At the HSE06 level, BaSiS3 in C2/m shows an average S-site bond length (first coordination sphere) of 2.118 angstrom.
At the r²SCAN level, lutetium sulfide (LuS2) in C2/m shows an average S-site bond length (first coordination sphere) of 2.580 angstrom.